| Formula | Space group | System | Theory | Result |
|---|---|---|---|---|
| cesium gold sulfide (CsAuS) | Cmcm | - | r²SCAN+rVV10 and r²SCAN | strongest IR peak position 324 cm-1; intensity of the strongest infrared line 111 km/mol; total integrated IR intensity 260 km/mol; highest infrared-active longitudinal optical mode frequency 340 cm-1 |
| Ba6Y2W3O18 | R-3m | holes | HSE06 + spin-orbit coupling | Seebeck coefficient (1e+18 cm⁻³ doping, 300 K) 743 μV K⁻¹; Seebeck coefficient (1e+19 cm⁻³ doping, 300 K) 545 μV K⁻¹; Seebeck coefficient (1e+20 cm⁻³ doping, 300 K) 353 μV K⁻¹; Seebeck coefficient (1e+21 cm⁻³ doping, 300 K) 180 μV K⁻¹ |
| BaMn(BO₃)₂ | R3̄ | at 600 K | r²SCAN+U | lattice contribution to the thermal conductivity 3.4 W/(m·K); isotope-pure lattice thermal conductivity (LTC) 3.4 W/(m·K); lattice thermal conductivity at a grain size of 100 nm 2.7 W/(m·K); lattice thermal diffusivity 1.1 mm²/s; isochoric heat capacity Cv 2.99 MJ/(m³ K); heat-capacity-weighted mean anharmonic linewidth relative to frequency (%) 3.3 |
| barium calcium manganese oxide (BaCaMn₂O₅) | P4/mmm | at 600 K | r²SCAN+U | phonon frequency at which cumulative κ_lat reaches 50% of the total 99 cm-1; phonon frequency at which cumulative κ_lat reaches 90% of the total 299 cm-1 |